DFT results

According to PBEsol, CoAl (P-3m1, #164) (fixed CoFe cell) has an average nearest-neighbor distance of 2.346 Å and an average of the 12 shortest interatomic distances from the Al site of 2.469 Å.

At the PET-OMat-S (machine-learned potential) level, ScCu2 (I4/mmm, #139) (pressure: 5 GPa) shows a cell volume per atom of 14.5 Å³/atom.

At the PBEsol level, ordered Cd0.25Zn0.75O (P-43m, #215) (remark: doubtful: the gap is so narrow that the bands may be inverted) shows an electron band mass of 0.06 m₀.

According to PBEsol, InGa2N3 (Cm) (-2% biaxial strain in the (001) plane) has a calculated bandgap of 0.75 eV.